Simulation summary

monoclinic O10Os2Sr3 (space group #12) by r2SCAN => energy separation ΔE to the next valence band 0.92 eV
tetragonal Br2CdCs2F2 (space group #139) by r²SCAN+rVV10 => energy separation ΔE to the next valence band 0.00 eV
C19H15NOS2 (space group P21) by r²SCAN+rVV10 => energy separation ΔE to the next valence band 0.00 eV
monoclinic AgFrPS3 (space group #12) by r²SCAN+rVV10 => energy separation ΔE to the next valence band 0.06 eV
monoclinic HO5SSc (space group #15) by r2SCAN => energy separation ΔE to the next valence band 0.00 eV
monoclinic As2BRb3 (space group #15) by r²SCAN+rVV10 => energy separation ΔE to the next valence band 0.00 eV
hexagonal BaCa3S4 (space group #194) by r²SCAN+rVV10 => energy separation ΔE to the next valence band 0.10 eV
orthorhombic Ag2F4Sr (space group #65) by r2SCAN => energy separation ΔE to the next valence band 0.08 eV